compound, symmetry, theory, volume [Å³/atom]
CsNaCd8Sb6, "Pmmm, No. 47", MACE-MPA-0 (machine-learned potential), 32.1